Computed values

Q: What does ωB97X-D3(BJ) give for an intermediate in the formation of Ta(OH)4I and HI from Ta(OH)3I2 and H2O by vapor-phase protonolysis (singlet, whose only reacting bonds are the old H-O and the new Ta-O)?
A: The entropy relative to the separated reactants at 298 K and 1 bar is -151.5 J/(mol K) and the Hirshfeld fragment charge (first reactant) is -0.13 e.

Task: estimate the r2SCAN result for an O atom (bonded to 1 In and 2 Ga; 2.87 Å from the defect) at an O vacancy (charge 0; the missing O was bonded to 3 Ga; nearest metals Ga at 1.5 Å, Ga at 1.5 Å, Ga at 2.4 Å, Ga at 3.0 Å and Ga at 3.0 Å) in amorphous In-Ga oxide (In:Ga = 1:2) (remark: such values missed their lab check; a learned potential made the glass).
Answer: ¹⁷O QCC (C_Q) 5.07 MHz and EFG asymmetry parameter η 0.79

Q: What does HSE06 ΔSCF on r²SCAN+rVV10 geometries give for a C atom (in C5H12CuNO; bonded to H, O and 2 C) of the adsorbed product of the step O-H* + Cu(dmap)2 → O-Cu(dmap)* + Hdmap (dmap = 1-dimethylamino-2-propoxo) on (101)-oriented α-cristobalite SiO2 with a single-silanol surface concentration of 4.9 × 10¹⁴ cm⁻² (coverage 0.61 per nm²) (remark: its lab check passed, but had no case like this; the product may have lower forms)?
A: The E_B(C 1s) (adsorbate-free surface E_vac = 0, calibrated to one experimental line) is 292.42 eV.

Q: What does LAK on r²SCAN geometries give for an H atom (of a hydroxyl; nearest O at 0.967 and 2.50 Å; its O has Zn at 1.99 Å (which has 4 O), In at 2.27 Å (6 O), In at 2.36 Å (6 O)) at interstitial H (charge +1; as a hydroxyl; nearest metals Zn at 2.4 Å, In at 2.6 Å, In at 2.7 Å, Zn at 2.9 Å and Zn at 3.0 Å) in amorphous 1:1:2 indium-gallium-zinc oxide (remark: such values missed their lab check, which had only other elements; a learned potential made the glass)?
A: The ²H quadrupole coupling constant C_Q is 0.301 MHz and the EFG asymmetry parameter η is 0.01.